r2SCAN+rVV10 run on C11H7NO2 (#2) finished: mean Bader atomic volume of carbon = 9.9 Å3, mean Bader atomic volume of hydrogen = 6.0 Å3, mean Bader atomic volume of oxygen = 19.2 Å3, mean Bader atomic volume of nitrogen = 10.7 Å3
r2SCAN+U run on Ti2CaO4 (#88) finished: mean Bader atomic volume of calcium = 13.2 Å3, mean Bader atomic volume of titanium = 8.5 Å3, mean Bader atomic volume of oxygen = 14.6 Å3
r2SCAN+rVV10 run on Ca3GeSe4 (Pmm2) finished: mean Bader atomic volume of calcium = 13.7 Å3, mean Bader atomic volume of germanium = 19.9 Å3, mean Bader atomic volume of selenium = 35.2 Å3
r2SCAN run on Ca2Cu4Zn3Ga (P-4m2) finished: mean Bader atomic volume of calcium = 14.0 Å3, mean Bader atomic volume of copper = 18.2 Å3, mean Bader atomic volume of zinc = 17.8 Å3, mean Bader atomic volume of gallium = 18.9 Å3
r2SCAN+rVV10 run on Zr2UNa2Se6 (#12) finished: mean Bader atomic volume of sodium = 9.3 Å3, mean Bader atomic volume of uranium = 21.2 Å3, mean Bader atomic volume of zirconium = 14.2 Å3, mean Bader atomic volume of selenium = 35.0 Å3
r2SCAN+rVV10 run on YS2Cl2 (P-1) finished: mean Bader atomic volume of yttrium = 13.8 Å3, mean Bader atomic volume of sulfur = 27.8 Å3, mean Bader atomic volume of chlorine = 32.5 Å3
r2SCAN run on CuIrRhBa (#160) finished: mean Bader atomic volume of barium = 28.2 Å3, mean Bader atomic volume of rhodium = 20.6 Å3, mean Bader atomic volume of iridium = 26.2 Å3, mean Bader atomic volume of copper = 15.7 Å3
r2SCAN+rVV10 run on Pb2Hf3S8 (C2/m) finished: mean Bader atomic volume of lead = 25.7 Å3, mean Bader atomic volume of hafnium = 12.3 Å3, mean Bader atomic volume of sulfur = 29.3 Å3
r2SCAN+rVV10 run on Cs3PaSn2Te6 (C2/m) finished: mean Bader atomic volume of cesium = 40.8 Å3, mean Bader atomic volume of protactinium = 22.7 Å3, mean Bader atomic volume of tin = 26.6 Å3, mean Bader atomic volume of tellurium = 47.3 Å3
r2SCAN run on YB2C2 (#140) finished: mean Bader atomic volume of yttrium = 13.6 Å3, mean Bader atomic volume of boron = 3.7 Å3, mean Bader atomic volume of carbon = 15.1 Å3
r2SCAN run on ZnMoZr2 (#123) finished: mean Bader atomic volume of zirconium = 15.8 Å3, mean Bader atomic volume of molybdenum = 22.7 Å3, mean Bader atomic volume of zinc = 20.3 Å3
r2SCAN+U run on TiIn2LiCl6 (#2) finished: mean Bader atomic volume of lithium = 3.8 Å3, mean Bader atomic volume of indium = 29.4 Å3, mean Bader atomic volume of titanium = 9.5 Å3, mean Bader atomic volume of chlorine = 28.9 Å3
r2SCAN+rVV10 run on C26H32B2N2P2 (#2) finished: mean Bader atomic volume of carbon = 11.3 Å3, mean Bader atomic volume of hydrogen = 7.6 Å3, mean Bader atomic volume of boron = 4.0 Å3, mean Bader atomic volume of phosphorus = 10.5 Å3, mean Bader atomic volume of nitrogen = 15.5 Å3
r2SCAN+rVV10 run on NbTa2Te2Se4 (#156) finished: mean Bader atomic volume of tantalum = 14.3 Å3, mean Bader atomic volume of niobium = 15.3 Å3, mean Bader atomic volume of tellurium = 32.9 Å3, mean Bader atomic volume of selenium = 28.2 Å3
r2SCAN run on Zn3Pt4Fe (#51) finished: mean Bader atomic volume of iron = 9.8 Å3, mean Bader atomic volume of platinum = 18.3 Å3, mean Bader atomic volume of zinc = 10.1 Å3
r2SCAN run on Fe2V4Nb3 (#2) finished: mean Bader atomic volume of niobium = 16.2 Å3, mean Bader atomic volume of vanadium = 12.6 Å3, mean Bader atomic volume of iron = 15.6 Å3
r2SCAN+rVV10 run on RhKH2F8 (#2) finished: mean Bader atomic volume of potassium = 19.5 Å3, mean Bader atomic volume of rhodium = 9.5 Å3, mean Bader atomic volume of hydrogen = 1.1 Å3, mean Bader atomic volume of fluorine = 15.1 Å3
r2SCAN run on AuIrCa2 (#123) finished: mean Bader atomic volume of calcium = 12.8 Å3, mean Bader atomic volume of iridium = 29.5 Å3, mean Bader atomic volume of gold = 30.5 Å3
r2SCAN run on MnCu4In (P63mc) finished: mean Bader atomic volume of manganese = 12.8 Å3, mean Bader atomic volume of copper = 13.0 Å3, mean Bader atomic volume of indium = 17.6 Å3
r2SCAN run on Rh9Co2Cr (#123) finished: mean Bader atomic volume of chromium = 9.6 Å3, mean Bader atomic volume of cobalt = 10.1 Å3, mean Bader atomic volume of rhodium = 14.5 Å3
r2SCAN run on Y6C2SeS3 (C2/m) finished: mean Bader atomic volume of yttrium = 14.8 Å3, mean Bader atomic volume of carbon = 21.7 Å3, mean Bader atomic volume of selenium = 28.5 Å3, mean Bader atomic volume of sulfur = 27.4 Å3
r2SCAN run on Na2TlNpS4 (P2/m) finished: mean Bader atomic volume of sodium = 9.9 Å3, mean Bader atomic volume of thallium = 27.0 Å3, mean Bader atomic volume of neptunium = 18.9 Å3, mean Bader atomic volume of sulfur = 32.3 Å3
r2SCAN run on In3CdMg4 (#123) finished: mean Bader atomic volume of magnesium = 8.2 Å3, mean Bader atomic volume of cadmium = 35.4 Å3, mean Bader atomic volume of indium = 36.8 Å3
r2SCAN run on Zr4MnNiP2 (Pm) finished: mean Bader atomic volume of zirconium = 15.1 Å3, mean Bader atomic volume of manganese = 18.3 Å3, mean Bader atomic volume of nickel = 17.6 Å3, mean Bader atomic volume of phosphorus = 20.6 Å3